* tetragonal CaPd2Si2 (calcium palladium silicide) [I4/mmm]: DFT-r2SCAN theoretical density 5.91 g/cm3, formation energy with respect to competing phases -47 meV per atom, cohesive energy 4.74 eV atom⁻¹, total density of states (TDOS) at EF 0.51 per eV per atom
* fergusonite LuNbO4 [C2/c]: DFT-r2SCAN theoretical density 7.75 g/cm3, formation energy with respect to competing phases -105 meV per atom, cohesive energy 7.11 eV atom⁻¹